formula, space group, theory, net magnetization [μB per atom]
GaFeLa2C, P4/mmm, r2SCAN+rVV10, 0.3